- Ge vacancy with added 2 H near the interface of pseudomorphic Si0.5Ge0.5 on Si(001), 3.5 Å into the Si0.5Ge0.5 from interface 1: r2SCAN meta-GGA (remark: one site in one model; a nearby site is lower; a lower state of another sort isn't counted; not checked against measurements) binding energy (positive if bound) relative to 2 separate atoms of interstitial H 8.1 Å into the Si0.5Ge0.5 (Fermi level at the VBM of Si0.5Ge0.5) 4.25 eV